First-principles data

[r²SCAN+rVV10] Rb3CeAc2S6 (space group C2/m): root-mean-square displacement of Rb along one axis at 298 K = 0.133 Å, root-mean-square displacement of Ce along one axis at 298 K = 0.093 Å, root-mean-square displacement of Ac along one axis at 298 K = 0.094 Å, root-mean-square displacement of S along one axis at 298 K = 0.105 Å
[DFT (r2SCAN)] Zr5Ir3 (space group P6_3/mcm): frequency of the highest phonon mode = 284 cm⁻¹, mean vibrational frequency = 130 cm⁻¹, θD (from mean phonon frequency) = 250 K, widest gap in the phonon density of states = 0 cm⁻¹, zero-point vibrational energy = 24.2 meV per atom, isochoric specific heat capacity (298 K) = 0.186 J/(g K)
[DFT (r2SCAN)] MgRu6P4 (space group P-6m2): temperature coefficient of resistivity at 300 K = 0.37 % per K, specific electrical resistance at 77 K = 6.8 micro-ohm cm, electrical resistivity ρ at 300 K of a 8 nm wire oriented along the most favourable of the three axes = 38 micro-ohm cm, current-weighted electron mean free path at 300 K = 4.6 nm, Drude relaxation time at 300 K = 9.9 fs, carrier thermal conductivity at 300 K according to the Wiedemann–Franz law = 17 W/mK
[r²SCAN+U] Fe(SeO3)F (space group P2_1/c): root-mean-square displacement of Fe along one axis at 0 K = 0.041 Å, root-mean-square displacement of Se along one axis at 0 K = 0.039 Å, root-mean-square displacement of O along one axis at 0 K = 0.061 Å, root-mean-square displacement of F along one axis at 0 K = 0.061 Å
[DFT (r2SCAN)] KPr(SO4)2 (space group P-1): root-mean-square displacement of K along one axis at 298 K = 0.127 Å, root-mean-square displacement of Pr along one axis at 298 K = 0.089 Å, root-mean-square displacement of S along one axis at 298 K = 0.084 Å, root-mean-square displacement of O along one axis at 298 K = 0.112 Å
[DFT (r2SCAN)] perovskite rubidium copper trifluoride (space group I4/mcm): magnetic moment per atom = 0.00 μB/atom
[r²SCAN+U] Sr3Mn2O6 (space group R-3c), at a temperature of 300 K: lattice thermal conductivity along the a axis = 5.0 W/mK, lattice thermal conductivity along [010] = 5.0 W/mK, lattice part of the thermal conductivity along c = 7.3 W/mK
[r²SCAN+U] SrSnVO5 (space group C2/c): frequency of the highest phonon mode = 831 cm⁻¹
[DFT (r2SCAN)] DyCr4Al8 (space group I4/mmm): root-mean-square displacement of Dy along one axis at 298 K = 0.074 Å, root-mean-square displacement of Cr along one axis at 298 K = 0.066 Å, root-mean-square displacement of Al along one axis at 298 K = 0.078 Å
[DFT (r2SCAN)] Ti4CoBi2 (space group I4/mcm): vibrational Helmholtz free energy at 50 K = 29 meV per atom, vibrational Helmholtz free energy at 100 K = 25 meV per atom, vibrational Helmholtz free energy at 200 K = 4 meV per atom, vibrational Helmholtz free energy at 298 K = -27 meV per atom, vibrational Helmholtz free energy at 600 K = -167 meV per atom, vibrational Helmholtz free energy at 1000 K = -411 meV per atom
[r²SCAN+U and HSE06] BaMn2F6 (space group P-31m): highest polar longitudinal optical phonon frequency = 451 cm⁻¹
[r²SCAN+U] NiCrO4·H2O (space group C2/c), at a temperature of 300 K: intragrain lattice thermal conductivity along a for a grain size of 100 nm = 3.4 W/mK, intragrain lattice thermal conductivity along b for a grain size of 100 nm = 3.2 W/mK, phonon thermal conductivity in the c direction inside one 100 nm grain = 2.2 W/mK